We ran DFT (r2SCAN) on Zr₃Ni₂Si₄ [C2/m, #12] and found that its avg. Bader charge (Zr) is 1.53 e, its avg. Bader charge (Ni) is -0.87 e and its avg. Bader charge (Si) is -0.71 e. We ran r2SCAN+rVV10 on C₆H₆CoNO₃P [P1̄, #2] and found that its magnitude of the Co quadrupole coupling constant is 73.4 MHz, its highest-frequency Co NQR line is 15.6 MHz, its EFG tensor eigenvalue Vzz for P is 0.73 ×10²¹ V/m² and its P-site field-gradient asymmetry parameter is 0.96. When CaGa2As2 (trigonal) is measured, the density is 4.793 g/cm³ (200 K, calculated from X-ray cell). We ran DFT (r2SCAN) on CaGa2As2 [P63/mmc] and found that its formation energy relative to the convex hull is 0.0 meV per atom, its cohesive energy (E_coh) is 3.48 eV atom⁻¹ and its mass per unit volume is 4.78 g/cm^3. When Zr₄SiAs [P4/mcc, #124] is calculated with DFT (r2SCAN), the ε2 at 0.5 eV excluding the intraband (Drude) term is 51, the ε2 at 0.75 eV excluding the intraband (Drude) term is 37, the ε2 at 1 eV excluding the intraband (Drude) term is 33, the ε2 at 1.25 eV excluding the intraband (Drude) term is 31, the ε2 at 1.5 eV excluding the intraband (Drude) term is 24 and the ε2 at 2 eV excluding the intraband (Drude) term is 21. When Y3PdO [Cmcm] is calculated with DFT (r2SCAN), the electronic DOS at the Fermi energy is 0.73 per eV per atom. When AuZnAl [F-43m] is calculated with DFT (r2SCAN), the reflectivity at 450 nm is 58 %, the reflectivity at 550 nm is 88 %, the reflectivity at 633 nm is 90 % and the reflectivity at 650 nm is 91 %. We ran DFT (r2SCAN) on Ca₂MgSn₅ [Pbam, #55] and found that its avg. Bader charge (Ca) is 1.31 e, its avg. Bader charge (Mg) is 1.36 e and its avg. Bader charge (Sn) is -0.80 e. When neptunium trihydride [Cmc2₁, #36] is calculated with hybrid DFT (HSE06), the computed band gap is 1.30 eV. When MoSAt [F4̄3m, #216] is calculated with r2SCAN+rVV10 shifted to the HSE06 gap, the zero-frequency electronic refractive index is 3.17, the electronic dielectric constant is 10.1, the real refractive index (589 nm) is 3.80, the direct absorption edge (α = 1 μm⁻¹) is 1.89 eV, the computed absorption onset energy minus bandgap is 0.66 eV and the direct absorption edge (α = 10 μm⁻¹) is 2.45 eV. When WMoTeSe₃ [P6̄m2, #187] is calculated with r2SCAN+rVV10, the avg. Bader charge (W) is 1.19 e, the avg. Bader charge (Mo) is 0.85 e, the avg. Bader charge (Te) is -0.29 e and the avg. Bader charge (Se) is -0.58 e. We ran DFT (r2SCAN) on Pb2OsO5(OH) [Cm] and found that its E_f is -1.16 eV atom⁻¹. When LiIrGa₂ [Fm3̄m, #225] is calculated with DFT (r2SCAN), the E_f is -0.53 eV atom⁻¹. We ran r2SCAN+U+rVV10 on FePdBr₆ [C2/m, #12] and found that its in-plane effective electron mass m*e,∥ is 0.66 m0, its density-of-states mass of conduction electrons is 1.6 m0, its effective density of states in the conduction band at 300 K is 5.2e+19 cm^-3, its energy separation to the next conduction band of the same spin is 0.17 eV, its mh is 0.64 m0 and its hole mass mh along the layers is 0.43 m0. When C5H4CdN10 [P-1] is calculated with r2SCAN+rVV10, the stiffness coefficient c45 is 2.7 GPa, the stiffness coefficient c46 is 2.1 GPa and the stiffness coefficient c56 is -0.8 GPa. We ran DFT (r2SCAN) on SrMgAl₂Sn [Imm2, #44] and found that its EFG tensor eigenvalue Vzz for Sr is 2.32 ×10²¹ V/m², its Sr-site field-gradient asymmetry parameter is 0.12, its magnitude of the Sr quadrupole coupling constant is 17.1 MHz, its highest-frequency Sr NQR line is 2.85 MHz, its EFG tensor eigenvalue Vzz for Mg is -0.85 ×10²¹ V/m² and its Mg-site field-gradient asymmetry parameter is 0.61. When Hf₃Zn₂Al₃ [Cmcm, #63] is calculated with DFT (r2SCAN), the mean atomic volume is 17.5 Å³ per atom.